Calculated properties

Compound  Symmetry  Case  Theory  Electron affinity [eV]
gamma-TeO2  P212121  (011) surface, ending in Te over 2 O, from the bulk band edges  r2SCAN  3.0